Simulation summary

1. CsKAuBi in Ama2: r2SCAN+rVV10 average volume per atom 39.0 Å³/atom
2. BiGaO3 in R-3: r2SCAN E_f -1.64 eV atom⁻¹
3. Au2SnO4 in Amm2: r2SCAN+rVV10 net magnetization 0.00 μB/atom
4. FeNi2Sn3 in Cmmm: r2SCAN net magnetization 0.00 μB/atom
5. Ni2Sb2Te5 in P-6m2: r2SCAN+rVV10 average volume per atom 27.5 Å³/atom
6. Hg2ZnS3 in P42/mmc: r2SCAN+rVV10 average volume per atom 23.4 Å³/atom
7. K2Na2CdSbAs in R3m, (11-20) surface: r2SCAN surface formation energy 0.28 J/m^2
8. MgV6O15 in Cm: r2SCAN (remark: the magnetic order is undecided) maximum local magnetic moment 0.47 μ_B, saturation magnetization 0.09 T, modulus of the electron spin polarization P(EF) 95 %, E(lowest non-FM order) − E(FM) 1 meV per magnetic atom
9. γ-phosphorus(V) nitride: r2SCAN E_f -0.33 eV atom⁻¹; vs measured: P3N5 (phase not stated): formation enthalpy = -71.4 kcal/mol (298 K)
10. (ClO2F)(ClO3F) in P212121: diffusion Monte Carlo on cohesion (with LDA's fixed nodes, against r2SCAN+rVV10) diffusion Monte Carlo correction to the cohesive energy -0.33 eV atom⁻¹
11. Ni2VO3(AsO4) in Cc: r2SCAN+U density 4.15 g/cc, energy relative to competing phases 33 meV/atom
12. ZrCoPd2 in Pbcm: r2SCAN net magnetization 0.00 μB/atom
13. Ca2SBr2 in Pnma: r2SCAN+rVV10 E_f -2.28 eV atom⁻¹
14. Mn2MoO6 in C2/m: r2SCAN+U maximum local magnetic moment 2.81 μ_B, saturation magnetization 0.00 T, E(lowest non-FM order) − E(FM) -15 meV per magnetic atom
15. TaW2 in Fd-3m: r2SCAN K0 271 GPa
16. Ra5Pb2Te4 in R-3m: HSE06 with spin-orbit coupling calculated energy gap 0.26 eV
17. TaVC in P3m1: r2SCAN density 10.92 g/cc, energy relative to competing phases 58 meV/atom, atomization energy per atom 7.32 eV atom⁻¹, Fermi-level density of states 0.30 per eV per atom
18. CoSn2O2F3 in P21/c: r2SCAN+U+rVV10 density 5.50 g/cc, energy relative to competing phases 42 meV/atom
19. Sr2ZnSiS5 in P21: r2SCAN net magnetization 0.00 μB/atom
20. NiFe2O4 in Pmma: r2SCAN+U E_f -1.57 eV atom⁻¹; vs measured: NiFe2O4 (Fd-3m): formation enthalpy = -1081.1 kJ/mol
21. Mo3N4 in R-3m: r2SCAN net magnetization 0.00 μB/atom
22. CrO2 in Pbcn: r2SCAN+U density 4.96 g/cc, energy relative to competing phases 35 meV/atom, Fermi-level density of states 0.21 per eV per atom; vs measured: CrO2 (rutile, P42/mnm): density = 4.89 g/cm³ (X-ray density)
23. 2H-tungsten(IV) selenide: r2SCAN+rVV10 net magnetization 0.00 μB/atom
24. Mn2Fe5GaN8 in I-4m2: r2SCAN K0 164 GPa